{"formula": "Ag5CuSn2", "sg": "Pmm2, orthorhombic", "xc": "r2SCAN", "DOS near E_F (about ±0.2 eV) [states/eV per atom]": 0.268}
{"formula": "Co12Mo2NbTa", "sg": "P-6m2, hexagonal", "case": "+1% biaxial strain in (0001), no Poisson relaxation", "xc": "PBE", "DOS near E_F (about ±0.4 eV) [states/eV per atom]": 0.948, "spin polarisation in the vicinity of the Fermi level [%]": -13.04, "largest local magnetic moment (spin contribution) [Bohr magnetons]": 0.478, "energy difference ΔE with respect to the unstrained lattice [meV/atom]": 3.695, "average of the two in-plane principal stresses (tension taken as positive) [GPa]": 5.466}